alpha-Sn (space group Fd-3m), neutral Sn vacancy, 32-atom cell, from the pure elements
functional: SevenNet-0 (machine-learned potential)
formation enthalpy: 0.90 eV
measured: Sn (I41/amd): vacancy formation energy = 0.51 eV (assignment to single vacancy uncertain)

Ni2GeSi, (100)-oriented slab, slab thickness of about 9 Å
functional: RPBE
E_vac − EF: 4.47 eV